Simulation summary

According to r²SCAN on r²SCAN+rVV10 geometries, a free-standing (110) film of 3 cation layers cut from tetragonal (P42/nmc) Hf0.5Zr0.5O2 (indexed on a 3.6 × 3.6 × 5.2 Å cell, Hf and Zr in alternate planes, bare) (remark: not checked against measurements) has a total energy of the corresponding bulk phase relative to the bulk m-phase (P21/c) of 114.1 meV per cation.

At the LDA on r²SCAN+rVV10 geometries level, a freestanding (100)-oriented cubic Fm-3m ZrO2 thin film with a thickness of 4 cation layers (clean surface) (remark: not checked against measurements) shows a total energy of the corresponding bulk phase relative to the bulk m-phase (P21/c) of 94.9 meV per cation.

According to one-shot HSE06 on r²SCAN+rVV10 orbitals and geometries, free-standing HfO2(111) (cubic P-43m parent phase, thickness of 2 cation layers) (clean surface) (remark: not checked against measurements) has a total energy of the corresponding bulk phase relative to the bulk m-phase (P21/c) of 184.8 meV per cation.